Mo(F) Σ3 (111)/[1-10] symmetric tilt grain boundary, bcc Mo host with F at the boundary, one solute atom per 0.69 nm² | r2SCAN (remark: not checked against measurements) | ΔE_seg,FS from substitutional bulk Mo, minimum-energy site on either fracture surface, negative if bound: -5.46 eV